{"compound": "Sr2Cu2Si", "space_group": "C2/c", "method": "r2SCAN", "mean Bader charge (Sr) [e]": 1.27, "mean Bader charge (Cu) [e]": -0.75, "mean Bader charge (Si) [e]": -1.06}
{"compound": "As2 Ca1 Cu1 Pd1", "space_group": "I-4m2", "method": "r2SCAN", "mean Bader charge (Ca) [e]": 1.44, "mean Bader charge (Pd) [e]": -0.40, "mean Bader charge (Cu) [e]": 0.18, "mean Bader charge (As) [e]": -0.61}
{"compound": "Am1 Cr1 S3", "space_group": "Pnma", "method": "r2SCAN", "mean Bader charge (Cr) [e]": 1.39, "mean Bader charge (Am) [e]": 1.71, "mean Bader charge (S) [e]": -1.03}
{"compound": "Ba1 Ge1 Hg1 S4", "space_group": "Ama2", "method": "r²SCAN+rVV10", "mean Bader charge (Ba) [e]": 1.54, "mean Bader charge (Hg) [e]": 0.60, "mean Bader charge (Ge) [e]": 1.44, "mean Bader charge (S) [e]": -0.90}
{"compound": "ErTeI", "space_group": "Pmmn", "method": "r²SCAN+rVV10", "mean Bader charge (Er) [e]": 1.83, "mean Bader charge (Te) [e]": -1.19, "mean Bader charge (I) [e]": -0.64}
{"compound": "In1 Ta2 Ti4", "space_group": "C2/m", "method": "r2SCAN", "mean Bader charge (Ti) [e]": 0.69, "mean Bader charge (Ta) [e]": -0.77, "mean Bader charge (In) [e]": -1.21}
{"compound": "C22H12S4", "space_group": "P-1", "method": "r²SCAN+rVV10", "mean Bader charge (C) [e]": -0.08, "mean Bader charge (H) [e]": 0.06, "mean Bader charge (S) [e]": 0.26}
{"compound": "H3 K2 Rb1", "space_group": "Immm", "method": "r2SCAN", "mean Bader charge (Rb) [e]": 0.77, "mean Bader charge (K) [e]": 0.79, "mean Bader charge (H) [e]": -0.78}